Relaxed structures from a DFT study of these cases:
- an O vacancy with added H near the interface of SiO2 on the polar faces of Al0.25Ga0.75N
- an O vacancy near the interface of SiO2 on the polar faces of Al0.25Ga0.75N

They can include metastable forms and reference structures, such as a clean host or a free molecule. Learned potentials proposed many of the starting structures, and made any amorphous part.

A periodic cell (Al20Ga59H7N75O73Si33, charge -1), relaxed in r2SCAN:
267
Lattice="11.4786 0 0 -0.4415 11.4701 0 0.8757 -0.6175 24.9292" pbc="T T T"
N 2.297 8.819 0.445
N 8.492 7.161 0.482
N 4.619 11.044 0.586
N 9.399 4.14 0.688
N 6.236 4.875 0.744
N 3.289 5.699 0.725
N 0.154 6.429 0.705
N 5.419 7.91 0.688
N 1.03 3.379 0.848
N 10.754 9.547 0.843
N 7.783 10.298 0.84
N 1.878 0.402 0.866
N 10.372 1.117 0.929
N 7.223 1.887 0.868
N 4.131 2.681 0.953
Ga 8.025 5.392 1.245
Ga 10.288 7.697 1.226
Ga 4.092 9.282 1.21
Ga 6.791 0.063 1.336
Ga 3.744 0.832 1.302
Ga 11.15 4.684 1.337
Ga 1.915 7.017 1.262
Ga 7.218 8.494 1.301
Al 1.052 10.052 1.272
Ga 9.012 2.374 1.402
Ga 2.783 3.957 1.426
Al 5.017 6.155 1.374
Al 9.482 10.838 1.425
Al 0.59 1.641 1.453
Ga 5.908 3.154 1.498
N 8.033 5.442 3.24
N 10.273 7.714 3.21
N 4.106 9.217 3.219
N 1.102 9.976 3.195
N 6.775 0.079 3.295
N 3.726 0.846 3.282
N 0.626 1.637 3.319
N 8.974 2.396 3.349
N 11.169 4.682 3.285
N 5.006 6.209 3.278
N 1.971 7.006 3.255
N 7.158 8.474 3.255
N 9.444 10.787 3.304
N 5.909 3.197 3.413
N 2.807 3.989 3.361
Ga 1.95 0.321 3.873
Ga 10.324 1.115 3.926
Ga 4.121 2.645 3.944
Ga 1.03 3.428 3.946
Ga 9.39 4.203 3.921
Al 6.319 4.969 3.918
Al 3.261 5.741 3.905
Ga 0.162 6.475 3.87
Ga 8.514 7.215 3.89
Al 5.423 7.981 3.863
Al 2.382 8.755 3.877
Ga 10.782 9.495 3.856
Ga 7.661 10.266 3.91
Ga 4.574 11.013 3.912
Ga 7.21 1.863 3.964
N 1.94 0.339 5.821
N 6.327 4.973 5.816
N 3.234 5.755 5.808
N 0.186 6.451 5.846
N 8.524 7.246 5.846
N 5.415 8.026 5.777
N 2.406 8.739 5.806
N 10.777 9.513 5.806
N 10.321 1.111 5.862
N 7.193 1.836 5.902
N 4.115 2.648 5.885
N 0.995 3.443 5.878
N 9.443 4.214 5.87
N 7.624 10.309 5.87
N 4.601 11.007 5.882
Al 1.929 6.984 6.416
Ga 9.433 10.779 6.448
Al 6.767 0.085 6.484
Ga 3.701 0.838 6.48
Ga 0.619 1.621 6.474
Ga 8.983 2.397 6.455
Ga 5.899 3.185 6.487
Ga 2.781 3.959 6.456
Al 11.184 4.697 6.452
Ga 8.082 5.463 6.516
Ga 5.011 6.247 6.502
Ga 10.305 7.746 6.456
Ga 7.176 8.508 6.496
Al 4.142 9.255 6.451
Ga 1.058 10.031 6.455
N 11.186 4.673 8.336
N 1.934 6.966 8.314
N 6.764 0.109 8.382
N 3.677 0.888 8.435
N 0.655 1.58 8.418
N 8.981 2.389 8.374
N 5.869 3.231 8.442
N 2.812 3.923 8.393
N 10.28 7.781 8.402
N 4.181 9.237 8.367
N 1.071 10.099 8.42
N 9.442 10.771 8.384
N 8.04 5.45 8.469
N 5.063 6.251 8.498
N 7.135 8.488 8.461
Al 4.12 2.68 8.944
Ga 0.123 6.473 8.936
Ga 2.382 8.763 8.922
Ga 10.312 1.104 8.977
Ga 7.212 1.912 9.027
Ga 1.032 3.395 9.043
Ga 9.421 4.17 9.023
Ga 3.274 5.692 9.035
Ga 7.664 10.288 9.013
Ga 4.565 11.046 9.037
Al 1.962 0.372 9.057
Al 6.324 4.956 9.134
Ga 8.518 7.251 9.104
Ga 10.783 9.546 9.086
Al 5.425 8.014 9.156
N 4.09 2.736 10.779
N 10.303 1.125 10.876
N 9.438 4.111 10.934
N 0.155 6.505 10.852
N 2.364 8.691 10.852
N 7.7 10.302 10.929
N 1.998 0.398 11.002
N 7.261 1.922 10.973
N 0.991 3.317 10.991
N 3.204 5.731 11.02
N 8.537 7.262 11.04
N 4.538 11.029 11.03
N 6.322 4.941 11.092
N 5.345 8.089 11.147
N 10.834 9.594 11.081
Al 1.874 6.962 11.201
Ga 6.803 0.123 11.545
Ga 3.812 1.013 11.522
Ga 11.202 4.691 11.528
Al 0.551 1.54 11.568
Al 9.027 2.373 11.562
Ga 5.828 3.091 11.582
Ga 1.184 10.06 11.612
Ga 9.438 10.844 11.567
Ga 2.752 3.899 11.656
Ga 8.167 5.425 11.658
Ga 10.333 7.753 11.743
Ga 7.222 8.555 11.703
Al 3.939 9.341 11.663
Ga 4.981 6.223 11.804
O 5.097 1.978 13.021
O 2.595 9.767 13.093
O 11.704 0.922 13.171
O 9.316 2.121 13.247
H 2.805 3.798 13.173
O 11.419 5.243 13.239
O 6.972 -0.039 13.311
H 10.531 7.886 13.256
O 8.725 5.329 13.361
O 7.514 8.928 13.47
O 5.015 6.037 13.624
O 9.086 11.036 13.781
Si 10.3 1.081 13.983
Si 7.49 10.413 14.09
Si 10.113 5.312 14.181
Si 5.25 2.3 14.634
O 3.322 7.737 14.552
O 6.435 3.436 14.719
Si 2.979 9.308 14.669
O 4.354 10.131 14.799
Si 4.166 6.396 14.953
O 3.773 2.772 15.095
O 10.192 4.022 15.132
O 3.014 5.279 15.24
O 10.121 6.601 15.187
O 10.664 1.503 15.492
O 5.629 1.049 15.567
O 1.19 3.278 15.604
O 6.861 10.46 15.591
Si 2.719 3.78 15.786
O 1.881 9.512 15.827
Si 5.313 10.932 15.849
O 7.769 5.655 15.858
Si 11.104 3.012 15.972
Si 7.166 4.126 16.019
O 5.054 6.637 16.323
Si 8.96 6.738 16.301
O 8.642 8.315 16.556
O 8.193 3.086 16.687
O 10.918 9.636 16.679
O 5.932 4.303 17.066
Si 0.95 9.354 17.181
O 4.634 10.55 17.257
O 2.998 3.76 17.354
Si 9.453 9.462 17.448
O 10.686 3.21 17.523
Si 5.604 5.783 17.636
O 9.474 6.189 17.738
O 8.692 10.778 17.847
O 1.092 7.877 17.9
Si 9.132 2.989 18.03
O 1.46 10.474 18.261
O 6.925 6.276 18.479
O 9.062 1.569 18.692
Si 3.158 4.574 18.719
O 4.398 5.622 18.691
Si 4.903 10.916 18.826
O 6.906 -0.417 18.873
Si 8.44 5.777 18.915
O 9.95 8.827 18.885
O 8.598 4.168 19.044
O 1.845 5.485 18.952
O 4.565 0.854 19.131
Si 1.367 7 19.261
Si 8.336 0.227 19.353
O 4.377 9.662 19.743
Si 1.672 -0.405 19.769
O 3.445 3.39 19.768
O 2.144 1.135 19.947
Si 3.629 1.81 20.053
O 2.558 7.749 20.055
O 11.568 6.761 20.249
Si 9.957 9.803 20.191
O 11.174 10.879 20.178
O 8.889 6.491 20.295
O 8.638 10.652 20.424
H 7.732 1.064 20.46
Si 3.227 9.065 20.709
O 2.108 10.224 20.845
Si 10.201 7.096 21.038
O 10.164 8.679 21.343
O 4.339 1.879 21.505
O 5.759 -0.302 22.079
O 3.636 8.631 22.238
Si 5.256 1.131 22.575
O 10.106 6.418 22.559
O 5.343 4.145 23.247
O 6.149 8.614 23.168
O 11.489 4.242 23.293
O 2.749 4.688 23.349
O 1.54 7.301 23.255
O 6.448 1.896 23.38
O 10.19 1.889 23.397
O 8.778 4.078 23.389
O 7.402 6.23 23.398
O 1.551 0.867 23.501
O 4.688 6.578 23.538
Si 2.693 8.365 23.542
Ga 6.02 10.354 23.508
O 8.2 -0.574 23.593
O 8.735 8.31 23.553
O 10.345 10.325 23.637
O 4.136 0.641 23.738
Ga 7.02 3.675 23.713
Ga 1.181 5.558 23.671
Si 8.962 6.724 23.66
O 2.005 9.848 23.686
Si 10.207 3.436 23.797
Si 4.203 5.05 23.85
Si 6.154 7.211 23.837
Ga 11.284 0.57 23.866
Si 2.724 -0.067 24.03
Si 8.865 9.836 23.989
H 8.06 1.241 24.771
H 1.935 2.752 24.752
H 11.573 9.022 24.751
H 5.1 2.104 24.867

A periodic cell (Al20Ga59H7N75O73Si33, charge +1), relaxed in r2SCAN:
267
Lattice="11.4786 0 0 -0.4415 11.4701 0 0.8757 -0.6175 24.9292" pbc="T T T"
N 2.286 8.833 0.425
N 8.493 7.194 0.478
N 9.372 4.159 0.623
N 4.617 11.051 0.576
N 6.254 4.875 0.686
N 3.285 5.706 0.699
N 0.14 6.445 0.685
N 5.422 7.921 0.67
N 7.217 1.898 0.85
N 1.019 3.394 0.834
N 10.75 9.572 0.834
N 7.782 10.333 0.831
N 1.88 0.418 0.855
N 10.371 1.132 0.91
N 4.127 2.692 0.941
Ga 10.294 7.727 1.24
Ga 4.083 9.29 1.208
Ga 3.742 0.837 1.318
Ga 11.153 4.704 1.336
Ga 8.028 5.429 1.258
Ga 1.91 7.03 1.26
Ga 7.206 8.53 1.315
Al 1.049 10.068 1.279
Ga 6.78 0.078 1.353
Ga 9.002 2.376 1.399
Ga 2.775 3.968 1.426
Al 5.01 6.169 1.357
Al 9.481 10.855 1.442
Al 0.591 1.653 1.457
Ga 5.904 3.152 1.5
N 8.028 5.45 3.218
N 1.966 7.011 3.238
N 10.27 7.724 3.205
N 7.155 8.487 3.25
N 4.102 9.221 3.206
N 1.098 9.985 3.19
N 6.769 0.088 3.294
N 3.724 0.852 3.28
N 0.621 1.644 3.313
N 8.969 2.408 3.329
N 2.801 3.996 3.35
N 11.157 4.689 3.265
N 5.007 6.21 3.251
N 9.44 10.798 3.306
N 5.905 3.209 3.397
Ga 1.945 0.328 3.881
Ga 10.322 1.125 3.935
Ga 4.115 2.652 3.948
Ga 1.024 3.434 3.947
Ga 9.386 4.208 3.926
Al 6.313 4.976 3.922
Al 3.257 5.747 3.902
Ga 0.158 6.483 3.875
Ga 8.512 7.228 3.894
Al 5.418 7.985 3.861
Al 2.377 8.76 3.878
Ga 10.781 9.506 3.868
Ga 7.658 10.278 3.923
Ga 4.568 11.016 3.92
Ga 7.205 1.872 3.968
N 1.934 0.341 5.819
N 6.323 4.975 5.808
N 3.23 5.758 5.799
N 0.182 6.451 5.839
N 8.521 7.246 5.838
N 5.411 8.025 5.768
N 2.401 8.739 5.799
N 10.773 9.514 5.808
N 10.314 1.115 5.86
N 7.188 1.84 5.895
N 4.111 2.651 5.878
N 0.989 3.447 5.87
N 9.437 4.216 5.862
N 7.62 10.31 5.871
N 4.595 11.007 5.878
Al 1.925 6.984 6.42
Al 6.761 0.087 6.487
Ga 3.696 0.841 6.482
Ga 0.614 1.623 6.477
Ga 8.977 2.398 6.462
Ga 5.894 3.188 6.492
Ga 2.777 3.961 6.457
Al 11.179 4.699 6.456
Ga 8.076 5.465 6.521
Ga 5.006 6.248 6.505
Ga 10.302 7.745 6.462
Ga 7.171 8.506 6.499
Al 4.137 9.253 6.452
Ga 1.055 10.032 6.46
Ga 9.429 10.781 6.454
N 11.181 4.669 8.335
N 1.927 6.961 8.316
N 6.758 0.107 8.378
N 3.67 0.886 8.43
N 0.649 1.577 8.415
N 8.975 2.385 8.375
N 5.863 3.227 8.44
N 2.808 3.919 8.387
N 10.277 7.771 8.405
N 4.176 9.23 8.363
N 1.067 10.094 8.421
N 9.439 10.767 8.385
N 8.034 5.444 8.466
N 5.058 6.245 8.494
N 7.132 8.48 8.459
Al 4.114 2.676 8.944
Ga 0.119 6.464 8.948
Ga 2.378 8.757 8.924
Ga 10.308 1.102 8.98
Ga 7.205 1.908 9.029
Ga 1.029 3.391 9.04
Ga 9.415 4.166 9.024
Ga 3.269 5.686 9.036
Ga 7.658 10.282 9.006
Ga 4.558 11.042 9.032
Al 1.957 0.369 9.055
Al 6.318 4.95 9.136
Ga 8.515 7.24 9.108
Ga 10.779 9.538 9.082
Al 5.42 8.008 9.153
N 4.084 2.727 10.778
N 10.299 1.118 10.882
N 9.431 4.101 10.932
N 0.153 6.487 10.87
N 2.36 8.684 10.858
N 7.693 10.288 10.921
N 1.992 0.39 11.002
N 7.252 1.913 10.977
N 0.991 3.308 10.982
N 3.2 5.721 11.019
N 8.536 7.241 11.046
N 4.53 11.022 11.017
N 6.314 4.929 11.094
N 5.342 8.076 11.144
N 10.828 9.577 11.079
Al 1.874 6.952 11.204
Ga 6.792 0.11 11.525
Ga 3.805 1.003 11.521
Ga 11.197 4.67 11.524
Ga 9.432 10.829 11.545
Al 0.55 1.538 11.567
Al 9.019 2.367 11.562
Ga 5.816 3.08 11.58
Ga 1.179 10.052 11.587
Ga 2.747 3.89 11.656
Ga 8.159 5.405 11.664
Ga 10.33 7.739 11.748
Ga 7.217 8.536 11.688
Al 3.942 9.335 11.659
Ga 4.973 6.212 11.8
O 5.057 1.956 13.027
O 2.662 9.757 13.108
O 11.712 0.951 13.184
H 2.795 3.78 13.175
O 6.94 -0.074 13.295
O 9.304 2.126 13.254
O 11.386 5.126 13.265
H 10.537 7.85 13.262
O 8.687 5.247 13.38
O 7.527 8.904 13.456
O 4.983 6.017 13.625
O 9.087 11.028 13.734
Si 10.292 1.075 13.962
Si 7.502 10.399 14.04
Si 10.078 5.224 14.189
Si 5.192 2.252 14.639
O 3.254 7.681 14.583
Si 2.997 9.266 14.673
O 6.374 3.391 14.758
Si 4.125 6.348 14.949
O 4.397 10.014 14.901
O 3.72 2.703 15.14
O 10.139 3.99 15.228
O 2.986 5.22 15.243
O 10.091 6.54 15.175
O 10.614 1.445 15.501
O 5.595 0.996 15.561
O 6.924 10.465 15.563
O 1.14 3.226 15.678
Si 2.676 3.735 15.814
O 1.888 9.525 15.823
Si 5.372 10.895 15.846
O 7.738 5.578 15.888
Si 11.055 2.941 16.012
Si 7.103 4.063 16.053
O 5.024 6.591 16.321
Si 8.935 6.654 16.28
O 8.624 8.25 16.521
O 8.112 3.003 16.746
O 10.914 9.638 16.651
O 5.896 4.267 17.123
Si 0.963 9.372 17.161
Si 9.463 9.376 17.348
O 4.885 10.535 17.338
O 2.956 3.764 17.386
O 10.607 3.049 17.581
Si 5.562 5.763 17.645
O 8.609 10.732 17.633
O 9.449 6.161 17.743
O 1.06 7.912 17.912
Si 9.052 2.95 18.074
O 1.433 10.51 18.241
O 6.895 6.264 18.485
Si 3.115 4.595 18.737
O 4.363 5.635 18.712
O 8.862 1.577 18.885
Si 8.403 5.761 18.909
O 9.859 8.888 18.852
Si 4.919 10.989 18.886
Si 8.459 0.024 18.958
O 1.806 5.516 18.98
O 4.469 0.867 19.084
O 8.564 4.147 19.084
O 6.885 -0.087 19.169
Si 1.366 7.043 19.271
Si 1.679 -0.389 19.759
O 3.393 3.42 19.803
O 4.438 9.707 19.78
O 2.087 1.165 19.956
Si 3.574 1.837 20.045
O 2.579 7.795 20.029
Si 9.942 9.829 20.18
O 11.185 10.85 20.187
O 8.878 6.449 20.298
O 11.554 6.859 20.268
O 8.647 10.773 20.273
Si 3.259 9.093 20.71
O 2.144 10.261 20.818
Si 10.164 7.116 21.034
O 10.027 8.7 21.321
O 4.343 1.863 21.468
O 5.786 -0.294 22.068
O 3.639 8.648 22.24
H 8.849 4.275 22.264
Si 5.247 1.127 22.552
O 10.058 6.439 22.557
O 6.165 8.616 23.139
O 8.771 3.96 23.179
O 5.269 4.125 23.194
O 11.454 4.317 23.207
O 1.51 7.349 23.23
O 6.471 1.903 23.312
O 10.257 1.891 23.334
O 2.716 4.727 23.324
O 7.436 6.231 23.401
O 1.574 0.902 23.485
O 4.711 6.573 23.509
Si 2.676 8.397 23.536
O 8.714 8.375 23.539
Ga 6.013 10.351 23.517
O 8.19 -0.535 23.564
O 10.337 10.344 23.585
O 4.15 0.656 23.724
Ga 1.171 5.612 23.665
Si 8.962 6.82 23.689
O 1.996 9.883 23.656
Si 10.307 3.405 23.789
Ga 6.89 3.653 23.764
Si 4.171 5.07 23.831
Si 6.163 7.218 23.824
Ga 11.325 0.558 23.869
Si 2.734 -0.044 24.026
Si 8.86 9.895 23.994
H 1.938 2.756 24.738
H 11.571 9.041 24.742
H 8.047 1.227 24.754
H 5.051 2.089 24.855

A periodic cell (Al20Ga59H7N75O73Si33, net moment 1 μB), relaxed in r2SCAN:
267
Lattice="11.4786 0 0 -0.4415 11.4701 0 0.8757 -0.6175 24.9292" pbc="T T T"
N 2.281 8.836 0.403
N 8.47 7.191 0.462
N 9.381 4.16 0.635
N 5.401 7.935 0.642
N 4.61 11.055 0.605
N 6.224 4.898 0.708
N 3.279 5.717 0.682
N 0.136 6.444 0.657
N 1.877 0.411 0.812
N 7.207 1.902 0.829
N 1.017 3.395 0.808
N 10.733 9.566 0.798
N 7.763 10.338 0.785
N 10.369 1.136 0.877
N 4.105 2.688 0.904
Ga 8.016 5.411 1.232
Ga 1.893 7.024 1.239
Ga 10.274 7.714 1.207
Ga 4.064 9.274 1.218
Ga 3.72 0.85 1.32
Ga 11.132 4.699 1.309
Ga 7.2 8.523 1.284
Al 1.03 10.06 1.253
Ga 6.795 0.094 1.366
Al 0.585 1.657 1.424
Ga 9.001 2.396 1.369
Ga 2.763 3.979 1.405
Al 4.999 6.177 1.353
Al 9.469 10.86 1.399
Ga 5.888 3.17 1.467
N 11.145 4.692 3.244
N 8.007 5.451 3.204
N 4.982 6.223 3.243
N 1.947 7.015 3.212
N 10.249 7.723 3.172
N 7.13 8.492 3.219
N 4.079 9.226 3.192
N 1.077 9.988 3.158
N 6.749 0.094 3.284
N 3.701 0.859 3.261
N 0.607 1.647 3.279
N 8.949 2.41 3.302
N 2.785 4.002 3.326
N 9.417 10.801 3.262
N 5.881 3.211 3.37
Ga 10.753 9.506 3.834
Ga 1.919 0.329 3.863
Ga 10.3 1.13 3.898
Ga 7.187 1.887 3.949
Ga 4.097 2.662 3.934
Ga 1.006 3.44 3.924
Ga 9.368 4.214 3.899
Al 6.292 4.98 3.9
Al 3.235 5.754 3.889
Ga 0.138 6.484 3.852
Ga 8.488 7.225 3.865
Al 5.398 7.989 3.851
Al 2.35 8.761 3.859
Ga 7.64 10.276 3.898
Ga 4.545 11.022 3.909
N 1.902 0.343 5.791
N 10.283 1.123 5.818
N 0.965 3.453 5.845
N 9.411 4.221 5.835
N 6.289 4.975 5.786
N 3.199 5.764 5.783
N 0.16 6.455 5.811
N 8.486 7.246 5.803
N 5.378 8.029 5.75
N 2.371 8.741 5.768
N 10.738 9.516 5.768
N 7.586 10.313 5.834
N 7.157 1.848 5.87
N 4.081 2.655 5.859
N 4.56 11.01 5.856
Ga 0.578 1.63 6.446
Ga 8.948 2.406 6.437
Ga 2.749 3.969 6.446
Al 11.151 4.706 6.434
Al 1.897 6.994 6.413
Ga 10.268 7.741 6.425
Al 4.099 9.253 6.44
Ga 1.022 10.026 6.434
Ga 9.395 10.791 6.414
Al 6.729 0.094 6.457
Ga 3.66 0.846 6.468
Ga 5.862 3.193 6.482
Ga 8.044 5.465 6.496
Ga 4.976 6.249 6.495
Ga 7.142 8.508 6.473
N 6.716 0.115 8.338
N 8.935 2.397 8.347
N 11.146 4.679 8.309
N 1.896 6.981 8.306
N 4.131 9.229 8.341
N 9.386 10.786 8.33
N 3.621 0.888 8.412
N 0.6 1.59 8.373
N 5.822 3.229 8.426
N 2.779 3.931 8.374
N 7.992 5.439 8.438
N 10.233 7.756 8.352
N 7.097 8.482 8.422
N 1.016 10.086 8.373
N 5.021 6.243 8.478
Ga 10.264 1.11 8.949
Al 4.074 2.68 8.938
Ga 0.09 6.477 8.93
Al 1.886 0.354 9.013
Ga 7.168 1.908 9.009
Ga 0.995 3.402 9.012
Ga 9.381 4.175 9.007
Ga 3.227 5.704 9.04
Ga 2.331 8.783 8.971
Ga 10.715 9.533 9.02
Ga 7.612 10.289 8.968
Ga 4.523 11.035 8.998
Al 6.282 4.951 9.132
Ga 8.477 7.235 9.076
Al 5.386 8.01 9.131
N 4.047 2.71 10.783
N 0.122 6.505 10.846
N 1.887 0.393 10.919
N 10.252 1.134 10.851
N 7.217 1.912 10.948
N 0.959 3.34 10.944
N 9.398 4.113 10.918
N 2.318 8.731 10.901
N 10.681 9.553 10.946
N 7.617 10.304 10.875
N 3.158 5.735 11.025
N 8.487 7.219 11.007
N 4.486 11.021 10.969
N 6.279 4.926 11.093
N 5.334 8.067 11.094
Al 1.836 6.997 11.223
Ga 3.677 0.942 11.349
Ga 6.724 0.12 11.505
Al 0.512 1.573 11.507
Al 8.974 2.377 11.536
Ga 11.167 4.696 11.5
Ga 9.369 10.832 11.468
Ga 5.785 3.075 11.588
Ga 7.191 8.536 11.636
Ga 2.71 3.892 11.653
Ga 8.129 5.408 11.675
Ga 10.272 7.764 11.693
Al 3.95 9.315 11.684
Ga 0.98 10.046 11.737
Ga 4.944 6.229 11.787
O 5.186 2.058 13.069
O 11.695 1.149 13.162
O 9.216 2.162 13.243
H 2.767 3.758 13.173
O 11.383 5.133 13.247
H 10.458 7.837 13.209
O 6.883 -0.176 13.266
O 3.235 9.538 13.282
O 8.691 5.253 13.396
O 7.608 8.886 13.395
O 4.964 6.13 13.624
O 9.107 11.074 13.606
Si 10.268 1.142 13.906
Si 7.562 10.386 13.957
Si 10.091 5.232 14.193
Si 5.283 2.251 14.672
O 6.396 3.441 14.897
Si 3.202 9.181 14.86
Si 4.209 6.278 15.039
O 3.277 7.591 15.035
O 3.783 2.568 15.213
O 10.112 6.547 15.189
O 10.216 4.007 15.252
O 3.118 5.088 15.26
O 4.532 9.879 15.418
O 5.746 0.973 15.54
O 10.585 1.445 15.468
O 7.136 10.491 15.521
O 1.206 3.153 15.72
O 1.893 9.577 15.786
Si 2.753 3.633 15.85
Si 5.619 10.922 15.941
Si 11.103 2.908 16.005
O 7.836 5.521 16.007
Si 7.193 4.012 16.18
Si 9.009 6.642 16.344
O 5.205 6.42 16.358
O 8.66 8.233 16.602
O 10.891 9.725 16.723
O 8.217 2.917 16.796
Si 0.978 9.427 17.119
O 6.065 4.172 17.344
O 3.043 3.712 17.43
Si 9.455 9.386 17.432
O 5.473 10.767 17.537
O 10.698 2.981 17.594
Si 5.698 5.697 17.741
O 9.569 6.175 17.799
O 8.506 10.674 17.817
O 1.063 7.971 17.898
Si 9.157 2.914 18.124
O 1.503 10.554 18.201
O 7.008 6.254 18.579
Si 3.182 4.621 18.734
O 4.449 5.633 18.76
O 1.885 5.571 18.894
O 9.905 8.892 18.919
Si 5.519 -0.365 19.027
O 8.945 1.561 18.981
Si 8.529 5.755 18.969
O 4.573 0.953 19.119
O 8.693 4.14 19.101
Si 8.521 0.027 19.164
Si 1.42 7.082 19.226
Si 1.739 -0.346 19.707
O 6.967 0.005 19.693
O 4.506 9.79 19.816
O 2.141 1.211 19.894
O 3.422 3.485 19.861
Si 3.604 1.9 20.04
O 2.646 7.853 19.962
Si 10.06 9.819 20.244
O 11.253 10.892 20.15
O 8.994 6.48 20.338
O 11.663 6.84 20.275
O 8.765 10.757 20.438
Si 3.291 9.134 20.689
O 2.199 10.322 20.787
Si 10.292 7.102 21.081
H 6.615 -0.211 21.362
O 10.231 8.697 21.371
O 4.337 1.87 21.491
O 5.906 -0.237 22.056
O 3.649 8.702 22.225
Si 5.249 1.214 22.594
O 10.165 6.46 22.604
O 6.118 8.64 23.112
O 5.327 4.133 23.216
O 11.489 4.242 23.23
O 1.576 7.282 23.172
O 6.471 1.93 23.333
O 10.2 1.904 23.334
O 8.775 4.086 23.312
O 2.745 4.681 23.308
O 1.596 0.883 23.441
O 7.407 6.262 23.359
O 8.166 -0.572 23.49
O 4.691 6.58 23.475
O 8.722 8.348 23.501
Si 2.685 8.37 23.515
O 4.21 0.462 23.632
Ga 1.176 5.555 23.639
O 1.946 9.835 23.631
O 10.319 10.383 23.552
Si 10.203 3.452 23.749
Ga 7.024 3.762 23.709
Si 8.966 6.766 23.656
Ga 6.009 10.325 23.66
Ga 11.313 0.609 23.837
Si 4.192 5.059 23.816
Si 6.143 7.23 23.8
Si 8.858 9.875 23.946
Si 2.719 -0.098 23.989
H 8.051 1.25 24.734
H 1.923 2.779 24.712
H 11.559 9.035 24.706
H 5.071 2.134 24.824
